Simulation summary

When C-site O paired with Si-site Ti (OC–TiSi) in 4H-carborundum (4H polytype, charge -1, spin 1/2, on the hexagonal site of C and the quasi-cubic site of Si, about Cs symmetry, nucleus: O with 2 Si at 1.68 Å and 1 Ti at 2.04 Å, part of the defect, 2.04 Å from the atom with the most spin) is calculated with r²SCAN on HSE06 geometries, the net unpaired spin inside the atomic Voronoi polyhedron is 0.001 electrons. We ran PBEsol on HSE06 geometries on Hf-site In paired with Cu at an interstitial site (In_Hf–Cu_i) in monoclinic hafnium(IV) oxide [P21/c, no. 14] (charge +1, spin 1/2, about C1 symmetry, nucleus: Hf with 7 O at 2.04 to 2.25 Å, 3.78 Å from the atom with the most spin) and found that its net unpaired spin inside the atomic Voronoi polyhedron is 0.004 electrons. When a Bi substitutional paired with a Te substitutional (BiSi–TeSi) in diamond cubic elemental silicon [Fd-3m, no. 227] (charge 0, spin 1/2, about C3v symmetry, nucleus: Si with 4 Si at 2.35 to 2.36 Å, 3.87 Å from the atom with the most spin, mean of 3 alike) is calculated with HSE06 (remark: probably depends on the cell's size), the net unpaired spin inside the atomic Voronoi polyhedron is 0.011 electrons, the s contribution to the site's PAW-sphere spin magnetisation is 0.001 electrons, the Np↑ − Np↓ in the atom's PAW sphere is 0.001 electrons and the d-projected spin magnetization within the atom's PAW sphere is 0.001 electrons.